Calculated properties

* tetragonal Au$_{3}$Cu$_{2}$ in I4/mmm, #139: hybrid DFT (HSE06) (remark: doubtful: it includes the strain energy of another functional's geometry) formation enthalpy -0.1 eV per atom
* FeCo4Pd5PtCu in Pm: hybrid DFT (HSE06) (remark: doubtful: the cell isn't fully relaxed) formation enthalpy -0.4 eV per atom
* tetragonal La$_{2}$Y$_{6}$AgAu$_{3}$ in I4mm, #107: MACE-MPA-0 (machine-learned potential) formation enthalpy -0.5 eV per atom
* orthorhombic ordered PbSe$_{0.25}$Te$_{0.25}$S$_{0.5}$ in Cmmm, #65: AM05 formation enthalpy -0.4 eV per atom
* orthorhombic VFe$_{2}$Sn$_{2}$Pb in Cmmm, #65: PET-OMat-S (machine-learned potential) formation enthalpy 0.1 eV per atom
* monoclinic CdHg$_{6}$SeTe$_{2}$S$_{4}$ in Cm, #8: DFT (LDA) (remark: doubtful: it includes the strain energy of another functional's geometry) formation enthalpy -0.2 eV per atom
* orthorhombic TiWCo$_{5}$RuAl$_{4}$ in Pmmm, #47: DFT (PBEsol) formation enthalpy -0.5 eV per atom
* trigonal Fe$_{9}$Al$_{2}$Ga in P$\bar{3}$m1, #164: DFT (PBEsol) formation enthalpy -0.2 eV per atom